Formula	Symmetry	Case	Method	Remark	Result
orthorhombic Ca₃InN₃	Cmcm, No. 63	neutral interstitial N (Nᵢ), 28-atom supercell	hybrid DFT (HSE06)	-	calculated widest gap near the Fermi level 0.483 eV; calculated gap between filled and empty levels 0.483 eV; net spin moment of the cell 1 μB
triclinic Mg₃Cd₃S₂Te₄	P1, No. 1	Bi replacing Te (Bi_Te) (site 3 of 4), 1 out of 12	DFT-PBEsol	doubtful	substitution energy 2.06 eV
triclinic ordered Ga₀.₇Al₀.₃	P-1, No. 2	Ge replacing Ga (Ge_Ga) (site 4 of 4), 1 out of 28	hybrid DFT (HSE06)	doubtful: the cells may differ in a second way, such as a distortion that only some of them made, so their differences needn't come from the stated change	density of states within about 0.4 eV of the Fermi level 0.323 states/eV per atom
rhombohedral SnZnSSe	R3m, No. 160	two-dimensional (2D) nanosheet, thickness of 2 layers	rev-vdW-DF2	-	hole mass (harmonic mean over directions) 1.822 m_e
triclinic ordered Cd₀.₅Hg₀.₅Se	P1, No. 1	Au replacing Hg (Au_Hg) (site 1 of 2), 1 out of 8	hybrid DFT (HSE06)	-	substitution energy 1.66 eV
rhombohedral Pt₃TeS₄Se	R3, No. 146	two-dimensional (2D) nanosheet, thickness of 2 layers	vdW-DF-cx	-	calculated smallest direct gap 0.688 eV
tetragonal Fe₄CoPd₂Ni	P4mm, No. 99	-	DFT (r2SCAN)	-	calculated band gap 0.00 eV
RuWO5	Pmma	(100) surface, 9.6 Å film	DFT (r2SCAN)	-	density of states within about 0.2 eV of the Fermi level 0.331 states/eV per atom
La2MnPt3As4	P-4m2	neutral As vacancy (site 3 of 3), 30-atom cell, from the pure elements	hybrid DFT (HSE06)	not the ground state; doubtful: it includes the strain energy of another functional's geometry	formation energy 2.57 eV
trigonal SrIrRhO₆	P312, No. 149	-	rev-vdW-DF2	doubtful: it includes the strain energy of another functional's geometry	energy of mixing from SrIr2O6 and SrRh2O6 in the P-31m structure -21.78 meV/atom
orthorhombic RhNi₅In₃Sn₃	Pmm2, No. 25	neutral In-site vacancy (V_In) (next to 3 In and 6 Ni), 24-atom supercell, referenced to the pure elements	SevenNet-l3i5 (machine-learned potential)	-	formation energy 1.53 eV
tetragonal MgSc₄Al₅	P4/mmm, No. 123	(101) face, film thickness 12.5 Å	DFT-PBEsol	-	work function 3.64 eV
La3Co	Pnma	(001) surface, 6.5 Å film	hybrid DFT (HSE06)	-	density of states within about 0.2 eV of the Fermi level 0.865 states/eV per atom
SrGeF	R-3m	(11-20) surface, 4.1 Å film	MS0	-	electron affinity 2.52 eV
Sr2Pt3AgSn4	P-4m2	Pd substituting for Pt (4-fold site), 1 in 12	DFT (r2SCAN)	-	density of states within about 0.4 eV of the Fermi level 0.432 states/eV per atom
rhombohedral Y₃ZrO	R-3m, No. 166	W replacing Zr (W_Zr), 1 out of 7	hybrid DFT (HSE06)	-	density of states within about 0.4 eV of the Fermi level 0.974 states/eV per atom